First-principles data

Task: estimate the DD-PBE0 on HSE06 geometries result for vanadium at an interstitial site in zinc-blende SiGe (an ordered alloy, charge +1, spin 2, about Td symmetry, nucleus: Ge with 4 Si at 2.40 to 2.46 Å and 1 V at 2.81 Å, 2.81 Å from the atom with the most spin, mean of 6 alike) (remark: the ground state is unsure; a mean over unlike nuclei or directions; the isotropic part lacks core polarization).
Answer: isotropic ⁷³Ge hyperfine coupling a 1.24 MHz and axial ⁷³Ge hyperfine coupling b (A∥ = a + 2b) -1.01 MHz

Q: What does HSE06 give for Rh on Ge's site in rutile GeO2 (P42/mnm) (charge +1, spin 1, about D2h symmetry, nucleus: Ge with 6 O at 1.85 to 1.91 Å, 2.93 Å from the atom with the most spin, mean of 2 alike) (remark: the isotropic part lacks core polarization)?
A: The isotropic ⁷³Ge hyperfine coupling a is 3.25 MHz and the axial ⁷³Ge hyperfine coupling b (A∥ = a + 2b) is -0.05 MHz.

Q: What does r²SCAN on HSE06 geometries give for a Ga-vacancy complex in alpha-germanium (at the measured lattice, charge 0, spin 1/2, about Cs symmetry, nucleus: Ge with 4 Ge at 2.45 to 2.46 Å, 6.29 Å from the atom with the most spin, mean of 2 alike) (remark: sensitive to the k-mesh; rough, as it's sensitive to the k-mesh; the isotropic part lacks core polarization)?
A: The isotropic ⁷³Ge hyperfine coupling a is -7.65 MHz and the axial ⁷³Ge hyperfine coupling b (A∥ = a + 2b) is -0.97 MHz.

Task: estimate the PBEsol on HSE06 geometries result for a pair made of Ge at the Al position and Ge at the Al position in w-aluminum nitride (charge -1, spin 1/2, about Cs symmetry, nucleus: Ge with 4 N at 1.88 to 2.01 Å, part of the defect and with the most spin) (remark: this charge is never the stable one; the isotropic part lacks core polarization).
Answer: isotropic ⁷³Ge hyperfine coupling a -591 MHz and axial ⁷³Ge hyperfine coupling b (A∥ = a + 2b) -6.28 MHz

Task: estimate the PBEsol on HSE06 geometries result for a pair made of Ge at the Ga position and Fe at the Ga position in beta-gallium oxide (charge 0, spin 2, on the Ga site with 4 O at a mean 1.84 Å and the Ga site with 6 O at a mean 2.00 Å, about C1 symmetry, nucleus: Ge with 4 O at 1.73 to 1.78 Å, part of the defect, 3.32 Å from the atom with the most spin) (remark: the isotropic part lacks core polarization).
Answer: isotropic ⁷³Ge hyperfine coupling a -1.71 MHz and axial ⁷³Ge hyperfine coupling b (A∥ = a + 2b) 0.07 MHz